Calculated properties

With DD-r2SCAN, we obtain for the V_O–V_O center in ordered Hf₀.₅Zr₀.₅O₂ (Pc) (Hf2Zr1-coordinated O site (⟨d⟩ 2.11 Å) and Hf2Zr2-coordinated O site (⟨d⟩ 2.19 Å), net magnetization 0 μB at charge +2, 1 μB at charge +1) a charge-state transition level (2+/+) referenced to the VBM of 4.18 eV and a charge-state transition level (2+/+) under the CBM of 2.15 eV.
With DD-r2SCAN, we obtain for the Fᵢ–Fe_Ga center in wurtzite gallium nitride (P6₃mc) (spin-polarized, total moment 4 μB at charge state 0 and 5 μB at charge state -1) (remark: the same atoms are lower as another defect) a charge-state transition level (0/−) referenced to the VBM of 1.05 eV and a charge-state transition level (0/−) under the CBM of 2.64 eV.
With r2SCAN with HSE06 band edges, we obtain for the Auᵢ defect in zirconium silicate (ZrSiO₄) (I4₁/amd) (remark: a lower state may be missing; the guest may have taken a host atom's site; spin-orbit coupling matters here, and is left out; less sure for a partly filled d or f shell; the carriers may be the host's own; the host's gap may be too narrow) a charge-state transition level (+/−) referenced to the VBM of 4.28 eV and a charge-state transition level (+/−) under the CBM of 2.17 eV.
With DFT (r2SCAN), we obtain for the Nᵢ–Sc_Al center in wurtzite aluminum nitride (lowest-energy structure taken separately for each charge) (remark: not checked against measurements) a charge-state transition level (+/0) referenced to the VBM of 1.21 eV, a pressure dependence of the (+1/0) level above E_V, d(E_T − E_V)/dP of -10 meV/GPa and a pressure coefficient of E_C − ε(+1/0) of 52 meV/GPa.
Calculations on the Hf_Al–F_O center in theta-alumina (lowest-energy structure taken separately for each charge) with hybrid DFT (HSE06) (remark: not checked against measurements) yield a charge-state transition level (0/−) referenced to the VBM of 5.35 eV, a pressure dependence of the (0/-1) level above E_V, d(E_T − E_V)/dP of 11 meV/GPa and a pressure coefficient of E_C − ε(0/-1) of 35 meV/GPa.
With hybrid DFT (HSE06), we obtain for self-trapped holes (a peroxide at charge +2) in amorphous In-Ga-Zn oxide (In:Ga:Zn = 2:1:2) (VBM O site, atoms within a few Å, initial coordination Zn at 1.91, 1.95 and 2.22 Å and In at 2.04 Å) (remark: a learned potential made the glass; not checked against measurements, and a related check on crystals missed; one site in one model) a charge-state transition level (2+/0) referenced to the VBM of 0.78 eV.
Calculations on the V_Ge defect in hexagonal germanium dioxide (μ_tot(q = 0) = 0 μB, μ_tot(q = -1) = 1 μB, q = 0 in a metastable atomic configuration) with hybrid DFT (HSE06) (remark: it has rearranged away from the named sites; one charge is never the lowest (negative U)) yield a charge-state transition level (0/−) referenced to the VBM of 3.51 eV and a charge-state transition level (0/−) under the CBM of 2.07 eV.
With DFT (r2SCAN), we obtain for the Cᵢ–P_C center in 4H-silicon carbide (quasi-cubic (k) C site, total magnetic moment 0 μB for q = +3 and 1 μB for q = +2, metastable configuration for q = +3) (remark: it has rearranged away from the named sites; the pair isn't bound at some charges; one charge would lose its carrier to a band; this method missed its lab check) a charge-state transition level (3+/2+) referenced to the VBM of -0.01 eV and a charge-state transition level (3+/2+) under the CBM of 2.62 eV.
Calculations on the Ti_Y defect in cubic yttrium oxide (Ia3̄) (yttrium site having 6 oxygen neighbours, mean distance 2.28 Å, excess of spin-up over spin-down worth 0 μB at charge +1 and 1 μB at charge 0) with HISS (remark: this method missed its lab check) yield a charge-state transition level (+/0) referenced to the VBM of 3.85 eV and a charge-state transition level (+/0) under the CBM of 2.58 eV.
With r2SCAN with HSE06 band edges, we obtain for interstitial Au in Al7BN8 (Cm) (an ordered alloy) (remark: a lower state may be missing; spin-orbit coupling matters here, and is left out; less sure for a partly filled d or f shell; the carriers may be the host's own; a charge may not be stable; the host's gap may be too narrow) a charge-state transition level (2−/3−) referenced to the VBM of 4.68 eV and a charge-state transition level (2−/3−) under the CBM of 0.40 eV.
With HSEsol, we obtain for Lu on Hf's site next to interstitial Li in monoclinic HfO2 (P21/c) (in its lowest form at each charge) (remark: not checked against measurements) a charge-state transition level (+/0) referenced to the VBM of 0.22 eV, a pressure dependence of the (+1/0) level above E_V, d(E_T − E_V)/dP of 2 meV/GPa and a pressure coefficient of E_C − ε(+1/0) of 9 meV/GPa.
With DD-RSH-CAM, we obtain for Bi on Al's site in MgAl2O4 spinel (Fd-3m) (remark: spin-orbit coupling matters here, and is left out; a charge may not be stable; the host's gap may be too wide) a charge-state transition level (2+/+) referenced to the VBM of 4.11 eV, a charge-state transition level (2+/+) under the CBM of 5.13 eV, a charge-state transition level (+/0) referenced to the VBM of 4.15 eV and a charge-state transition level (+/0) under the CBM of 5.09 eV.
With DD-r2SCAN, we obtain for the Hᵢ–Zr_Si center in α-quartz silica (μ_tot(q = 0) = 1 μB, μ_tot(q = -1) = 0 μB, q = -1 in a metastable atomic configuration) (remark: one charge is never the lowest (negative U)) a charge-state transition level (0/−) referenced to the VBM of 7.46 eV and a charge-state transition level (0/−) under the CBM of 3.12 eV.
Calculations on the V_O–Ti_Hf center in zircon-type hafnium silicate (lowest-energy structure taken separately for each charge) with DFT (r2SCAN) (remark: its two charges lie on unlike sites or axes; not checked against measurements) yield a charge-state transition level (2+/+) referenced to the VBM of 2.50 eV, a pressure dependence of the (+2/+1) level above E_V, d(E_T − E_V)/dP of 15 meV/GPa and a pressure coefficient of E_C − ε(+2/+1) of 10 meV/GPa.
Calculations on the Ni_Al defect in luzonite-type Ga₀.₇₅Al₀.₂₅As (chemically ordered alloy) with r2SCAN with HSE06 band edges (remark: less sure for a partly filled d or f shell; a charge may not be stable; this method missed its lab check) yield a charge-state transition level (−/2−) referenced to the VBM of 1.39 eV and a charge-state transition level (−/2−) under the CBM of 0.29 eV.
Calculations on an intralayer Fe interstitial in free-standing monolayer InSe with r2SCAN+rVV10 (remark: the same atoms are lower as another defect; its charges may be different centres; such values missed their lab check) yield a charge-state transition level (+/0) referenced to the VBM of 1.05 eV, a charge-state transition level (+/0) under the CBM of 1.02 eV and a Fermi-level position of the +1/0 charge-state transition, with the vacuum level as zero of -5.22 eV.
Calculations on the Agᵢ defect in ordered AlSb₀.₅As₀.₅ (P4̄m2) (chemically ordered alloy) with DD-RSH-CAM + a hydrogenic model with r2SCAN's band mass (remark: a lower state may be missing; spin-orbit coupling matters here, and is left out; less sure for a partly filled d or f shell; this method missed its lab check) yield a charge-state transition level (+/0) referenced to the VBM of 1.40 eV and a charge-state transition level (+/0) under the CBM of 0.02 eV.
Calculations on the Oᵢ–Zr_In center in bixbyite indium oxide (Ia3̄) (lowest-energy structure taken separately for each charge) with DD-r2SCAN (remark: the pair may not be bound; not checked against measurements) yield a charge-state transition level (2+/+) referenced to the VBM of 0.66 eV, a pressure dependence of the (+2/+1) level above E_V, d(E_T − E_V)/dP of -18 meV/GPa and a pressure coefficient of E_C − ε(+2/+1) of 54 meV/GPa.
Calculations on the Pd_In defect in ordered In₀.₂₅Al₀.₇₅As (P4̄3m) (chemically ordered alloy) with DD-RSH-CAM (remark: less sure for a partly filled d or f shell) yield a charge-state transition level (+/0) referenced to the VBM of 0.34 eV, a charge-state transition level (+/0) under the CBM of 1.91 eV, a charge-state transition level (0/−) referenced to the VBM of 0.87 eV, a charge-state transition level (0/−) under the CBM of 1.38 eV, a charge-state transition level (−/2−) referenced to the VBM of 1.62 eV and a charge-state transition level (−/2−) under the CBM of 0.63 eV.
With r2SCAN with HSE06 band edges, we obtain for the Ptᵢ defect in B20 ruthenium monosilicide (remark: an unsure finite-size correction; a lower state may be missing; spin-orbit coupling matters here, and is left out; less sure for a partly filled d or f shell; a charge may not be stable; this method missed its lab check) a charge-state transition level (+/0) referenced to the VBM of 0.33 eV, a charge-state transition level (+/0) under the CBM of 0.41 eV, a charge-state transition level (0/−) referenced to the VBM of 0.47 eV, a charge-state transition level (0/−) under the CBM of 0.28 eV, a charge-state transition level (−/2−) referenced to the VBM of 0.56 eV and a charge-state transition level (−/2−) under the CBM of 0.18 eV.
With G₀W₀@r2SCAN + r2SCAN relaxation energies, we obtain for Pd on Sc's site in cubic Sc2O3 (Ia-3) (on the 8a site with 6 O neighbours at a mean 2.12 Å) (remark: less sure for a partly filled d or f shell; a charge may not be stable; the host's gap may be too narrow; not converged with the cell's size; not checked against measurements) a charge-state transition level (2−/3−) referenced to the VBM of 4.67 eV.
Calculations on Fe on Ti's site in anatase TiO2 (I41/amd) (net spin 4 μB at charge 0 and 5 μB at charge -1) with DD-r2SCAN yield a charge-state transition level (0/−) referenced to the VBM of 1.22 eV and a charge-state transition level (0/−) under the CBM of 2.75 eV.
With hybrid DFT (HSE06), we obtain for Ni on La's site in hexagonal La2O3 (P-3m1) (net spin 5 μB at charge +2 and 4 μB at charge +1) (remark: the same atoms are lower as another defect; the spin is unsure; the host itself traps this carrier about as well) a charge-state transition level (2+/+) referenced to the VBM of 0.65 eV and a charge-state transition level (2+/+) under the CBM of 4.59 eV.
With hybrid DFT (HSE06), we obtain for the Niᵢ defect in tungsten trioxide (WO₃) (P2₁/c) (remark: a lower state may be missing; not converged with the cell's size; less sure for a partly filled d or f shell; the host's gap is unsure; a less sure level; this method missed its lab check) a charge-state transition level (2+/0) referenced to the VBM of 2.52 eV and a charge-state transition level (2+/0) under the CBM of 0.65 eV.
Calculations on the Cu_In defect in ordered In₀.₂₅Al₀.₇₅P (P4̄3m) (chemically ordered alloy) with G₀W₀@r2SCAN + r2SCAN relaxation energies (remark: less sure for a partly filled d or f shell; the host's gap may be too narrow; not converged with the cell's size; not checked against measurements) yield a charge-state transition level (−/2−) referenced to the VBM of 1.43 eV.
With DD-r2SCAN, we obtain for the Hᵢ defect in boron nitride (BN) (F4̄3m) (μ_tot(q = 0) = 1 μB, μ_tot(q = -1) = 0 μB, q = -1 in a metastable atomic configuration) a charge-state transition level (0/−) referenced to the VBM of 5.69 eV and a charge-state transition level (0/−) under the CBM of 0.99 eV.
With r2SCAN with HSE06 band edges, we obtain for the Bi_Se defect in ordered ZnSe₀.₂₅S₀.₇₅ (P4̄3m) (chemically ordered alloy) (remark: spin-orbit coupling matters here, and is left out; the host's gap may be too narrow; this method missed its lab check) a charge-state transition level (2+/+) referenced to the VBM of 0.42 eV, a charge-state transition level (2+/+) under the CBM of 2.61 eV, a charge-state transition level (+/0) referenced to the VBM of 1.05 eV, a charge-state transition level (+/0) under the CBM of 1.98 eV, a charge-state transition level (0/−) referenced to the VBM of 1.58 eV and a charge-state transition level (0/−) under the CBM of 1.45 eV.
With r2SCAN with HSE06 band edges, we obtain for the Fe_In defect in ordered In₀.₅Al₀.₅P (P4̄m2) (remark: less sure for a partly filled d or f shell; this method missed its lab check) a charge-state transition level (0/−) referenced to the VBM of 1.12 eV and a charge-state transition level (0/−) under the CBM of 1.14 eV.
With rev-vdW-DF2, we obtain for (CH)_Se defect in isolated 1L 1T-HfSe₂ (remark: a shallow level, mostly set by the cell's size; depends on the cell's size; such values missed their lab check) a charge-state transition level (0/−) referenced to the VBM of 0.18 eV, a charge-state transition level (0/−) under the CBM of 0.39 eV and a Fermi-level position of the 0/-1 charge-state transition, with the vacuum level as zero of -5.52 eV.
Calculations on oxygen interstitial in melt-quenched amorphous InGaZnO₄ (270 K/ps) (at a site where it rests at charge 0 as a peroxide ion, with O bonded to Zn at 2.00 Å, In at 2.09 Å, and O bonded to In at 2.12 Å, Zn at 2.27 Å, Zn at 2.32 Å) with DFT (r2SCAN) (remark: a learned potential made the glass; not checked against measurements, and a related check on crystals missed; one site in one model; includes a lasting rearrangement of the glass; the holes would rather be in the valence band) yield a charge-state transition level (0/2−) referenced to the VBM of -0.01 eV.
With r2SCAN+rVV10 + SOC, we obtain for Ru substituting for Te in free-standing monolayer 2H-MoTe₂ (remark: such values missed their lab check) a charge-state transition level (+/0) referenced to the VBM of -0.19 eV, a charge-state transition level (+/0) under the CBM of 1.23 eV, a Fermi-level position of the +1/0 charge-state transition, with the vacuum level as zero of -5.13 eV, a charge-state transition level (0/−) referenced to the VBM of 0.70 eV, a charge-state transition level (0/−) under the CBM of 0.34 eV and a Fermi-level position of the 0/-1 charge-state transition, with the vacuum level as zero of -4.25 eV.
With r2SCAN+rVV10 with HSE06 band edges, we obtain for the Au_W defect in 2H-tungsten disulfide (remark: spin-orbit coupling matters here, and is left out; less sure for a partly filled d or f shell) a charge-state transition level (+/0) referenced to the VBM of 0.24 eV.